Simulation summary

Compound	Symmetry	System	measured	Method	Remark	Result
ordered Hf0.125Ti0.875Si	Pm, #6	Nb_Ti (site 7 of 7), 1-in-14 replacement	-	DFT (r2SCAN)	-	substitution energy E_sub 0.24 eV
BiCu	P63/mmc, #194	neutral V_Bi, Bi-rich environment, 32 atoms per supercell	-	r2SCAN+rVV10	doubtful	formation energy E_f 1.16 eV
As2Sb2SeTe5	-	atomically thin sheet	-	PBEsol+D3(BJ)	doubtful	conduction band minimum below the vacuum level 4.29 eV
Ta2O5	Cm, #8	-	Ta2O5 (β): formation enthalpy -489 kcal/mol (powder, 298.15 K, combustion bomb calorimetry)	LAK	doubtful: it includes the strain energy of another functional's geometry	formation enthalpy -3.14 eV per atom